Simulation summary

Within r2SCAN+rVV10, Ir(111) slab, initially bare, with O surface coverage of 11.8 atoms per square nanometre (simulation cell with a 0.76 nm² cross-section parallel to the surface) (remark: a rebuilt layer, which a real surface needn't reach; from a provisional projection) is found to have a mean ICOHP of the intact back bonds to Ir before the modification (surface Ir bonded to 2 O of the added atoms) of -1.53 eV and a mean ICOHP of the intact back bonds to Ir after the modification (surface Ir bonded to 2 O of the added atoms) of -1.27 eV.